Calculated properties

formula  space group  system  method  remark  result
palladium monosilicide (PdSi)  #62  C interstitial defect (C(i))  RPBE  not checked against measurements; a lower pair with a displaced host atom isn't counted  ΔE_f relative to the most stable C site (Pd-rich limit set by E_f = 0 for a native defect) 0.14 eV; formation energy relative to the most stable C site, at the midpoint of the chemical potential range 0.81 eV
amorphous In-Zn oxide (In:Zn = 5:1)  -  O atom (neighbours Zn at 1.99 Å (which has 4 O), In at 2.11 Å (6 O), In at 2.12 Å (5 O); 3.23 Å from the defect) at an O vacancy (charge 0; the missing O was bonded to 3 In and 1 Zn; nearest metals In at 2.0 Å, In at 2.2 Å, In at 2.5 Å, Zn at 3.3 Å and In at 3.5 Å)  r²SCAN  such values missed their lab check; a learned potential made the glass; it may ionize in a larger cell  ¹⁷O NMR quadrupolar coupling parameter C_Q 4.65 MHz; EFG asymmetry parameter η 0.55
O-covered W(110) (0.50 ML, threefold sites, 2×1)  -  surface W atom (bonded to O and 10 W, and to O of the adsorbate; 1.0 Å below the adsorbate-free surface's top heavy atom; one of 2 alike) beside the adsorbed product of the step MoO2Cl2 → MoO2Cl* + Cl*, coverage 0.88 per nm²  r²SCAN on r²SCAN+rVV10 geometries  the product may have lower forms  ground-state partial charge on W from Bader analysis 0.70 e; atoms-in-molecules (AIM) charge on W with the core vacancy present and its charge counted 0.16 e; spread of initial-state W 4f7/2 binding-energy shifts over like sites (maximum minus minimum) 0.09 eV
amorphous InGaZnO4 with 6.9 OH per nm²  -  band of the O-H stretch of hydrogen-bonded OH bonded to two Zn (one mode per cell) at the reacting site after the step O-H* + O-ZnEt* → (O)2Zn* + C2H6 (earlier: ZnEt2 binds at O-H and loses Et as C2H6), 1.2 nm² cell  GGA-PBEsol  not checked against measurements; one small patch, and a learned potential made the glass; the product may have lower forms; rough, from few k-points  IR intensity per cell summed over both in-plane directions 610 km/mol
N on O's site with added H near the interface of amorphous Al2O3 on β-Ga2O3(-201)  -  5.9 Å into the β-Ga2O3 from interface 1  r²SCAN  one site in one model; its depth differs with its charge; not checked against measurements  binding energy (positive if bound) relative to interstitial H 4.3 Å into the β-Ga2O3 (Fermi level at the VBM of β-Ga2O3) 0.21 eV; binding energy (positive if bound) relative to interstitial H 4.3 Å into the β-Ga2O3 (Fermi level at mid-gap of β-Ga2O3) 0.61 eV; binding energy (positive if bound) relative to interstitial H 4.3 Å into the β-Ga2O3 (Fermi level at the CBM of β-Ga2O3) 0.61 eV
amorphous Ga-Zn-O with Ga:Zn = 1:1  -  36 Zn atoms, defect-free, quenched sample 8  r²SCAN  not checked against measurements; a learned potential made the glass  mean Zn 1s core-level binding-energy shift in the initial-state approximation for the 29 sites bonded to 4 O, with respect to the mean of all Zn sites 0.09 eV; mean Zn 1s core-level binding-energy shift in the initial-state approximation for the 7 sites bonded to 5 O, with respect to the mean of all Zn sites -0.38 eV
Al3Pd2  #164  decohesion between adjacent (11-20) planes, D513 structure, cut between atomic planes 2.11 Å apart, with Pd and Al outermost on both sides  r²SCAN  -  rigid decohesion energy at an opening of 1.4 Å 2.252 J/m^2; rigid decohesion energy at an opening of 1.9 Å 2.711 J/m^2; rigid decohesion energy at an opening of 2.6 Å 2.986 J/m^2; rigid decohesion energy at an opening of 3.6 Å 3.089 J/m^2; rigid separation energy in the large-separation limit 3.110 J/m^2
bare GaAs(110)  -  surface As atom (bonded to 3 Ga, and to Si of the adsorbate; 0.3 Å below the adsorbate-free surface's top heavy atom) beside the adsorbed product of the step Si2Cl6 → SiCl3* + SiCl3* (SiCl3 = trichlorosilyl), coverage 0.74 per nm²  r²SCAN ΔSCF on r²SCAN+rVV10 geometries  its lab check passed, but had no case like this; its calibration, in a metal, may not carry over; the product may have lower forms  As 3d5/2 binding energy (referenced to the vacuum level of the adsorbate-free surface, calibrated to one measured line) 46.43 eV
polar orthorhombic (Pca21) Hf0.5Zr0.5O2 with Mg on 3.12% of the cation sites and Ta on 6.25% of the cation sites  -  stress-free, one quasi-random Zr15Hf14Ta2MgO64 cell, single domain, axis 1 the long one and 3 along the polarization as counted from fluorite  r²SCAN  not checked against measurements  stiffness tensor element c11 353 GPa; stiffness tensor element c22 395 GPa; stiffness tensor element c33 389 GPa; stiffness tensor element c23 126 GPa; stiffness tensor element c13 99 GPa; stiffness tensor element c12 134 GPa
gaseous SiCl2(NH2)2  -  name: diaminodichlorosilane  binary-encounter-Bethe (BEB) theory on G0W0 levels//ωB97X-D3(BJ)  not checked against measurements  k_iz (Maxwellian, T_e = 2 eV) 2.9e-16 m³/s; k_iz (Maxwellian, T_e = 3 eV) 2.7e-15 m³/s; k_iz (Maxwellian, T_e = 5 eV) 1.9e-14 m³/s; k_iz (Maxwellian, T_e = 10 eV) 1e-13 m³/s
the aqueous oxidation of the Si-H bond of Si-H on the dimer of a nine-atom cage cut from Si(100) and capped with H (a cluster model of silicon) by peracetic acid with HF  -  3 further explicit waters, etchant at 1 mol/L, its parts already together, one-step oxidation  LC-ωPBE-D3(BJ)/SMD//B3LYP-D4  this method missed its lab check  complexation free energy at 25 °C (reactant complex minus separated reactants) 16.9 kJ/mol; transition-state free energy at 25 °C referenced to infinitely separated reactants (Si–O and H–O bonds formed, Si–H and O–O bonds broken, 4 H transferred) 149.3 kJ/mol; G_rel of the product complex (25 °C, reference: infinitely separated reactants) -392.6 kJ/mol
baddeleyite (zirconium(IV) oxide)  -  substitutional Bi impurity at the Zr site (BiZr), charge 0, spin 1/2, about C1 symmetry, nucleus: Zr with 7 O at 2.05 to 2.28 Å, 3.95 Å from the atom with the most spin  HSE  this charge is never the stable one; the isotropic part is numerically unsure by about 3 MHz; the isotropic part lacks core polarization  ⁹¹Zr isotropic hyperfine coupling constant -4.19 MHz
SiCl4 adsorbed on the Si-terminated (011) surface of MnP-type RhSi (axes b < a < c) with 12.6 Si per nm² adsorbed beforehand  -  1.58 nm² cell  rev-vdW-DF2  this method missed its lab check on clean surfaces; the search may have missed a lower arrangement of the layer  adsorption energy (negative values indicate binding) -0.45 eV; adsorption energy penalty vs. the clean surface (positive = weaker binding) -0.01 eV
amorphous Ta2O5 surface at a coverage of 4.7 OH per nm²  -  Al atom (in C4H10Al; bonded to 2 C, and to 2 O of the surface) of the adsorbed product of the step O-H* + AlEt3 → O-AlEt2* + C2H6, coverage 0.79 per nm²  HSE06 ΔSCF on r²SCAN+rVV10 geometries  its lab check passed, but had no case like this; one small patch, and a learned potential made the glass; the surface is metastable, as it has a lower form; its calibration, in a metal, may not carry over; the product may have lower forms  Al 2p3/2 binding energy (referenced to the vacuum level of the adsorbate-free surface, calibrated to one measured line) 76.99 eV
hafnium zirconate (HfZrO4)  #7  complex of a substitutional Ga impurity at the Hf site and an O vacancy (GaHf–VO), polar orthorhombic phase, Hf and Zr in alternate (001) planes, charge -2, spin 1/2, on the O site with 2 Hf and 1 Zr at a mean 2.11 Å, about C1 symmetry, nucleus: Hf with 6 O at 2.03 to 2.33 Å, 3.3 Å from the atom with the most spin  PBEsol on HSE06 geometries  -  site spin magnetisation (Voronoi-cell integration) 0.102 electrons
amorphous indium gallium zinc oxide with an atomic ratio of In:Ga:Zn = 1:2:1  -  O atom (bonded to 2 Ga and 1 Zn; 2.99 Å from the defect) at interstitial H (charge -1; as H on metal; nearest metals Ga at 1.6 Å, Ga at 2.7 Å, Ga at 2.9 Å, Zn at 3.2 Å and Zn at 3.4 Å)  r²SCAN  such values missed their lab check; a learned potential made the glass; usually not the lowest form at this charge  ¹⁷O NMR quadrupolar coupling parameter C_Q 4.25 MHz; EFG asymmetry parameter η 0.26